First-principles data

α-cristobalite SiO₂(101) surface with 4.9 single silanol groups per nm², band of the O-H stretch of OH bonded to Si (one mode per cell) at the reacting site before the step O-SiMe3* + MgCp2 → O-Mg(C5H5)* + Si(C5H5)Me3 (earlier: SiMe3(NMe2) binds at O-H and loses NMe2 as HNMe2), cell area 1.6 nm² by rev-vdW-DF2 (remark: not checked against measurements) -> IR band intensity per simulation cell (electric field along the surface normal) 29 km/mol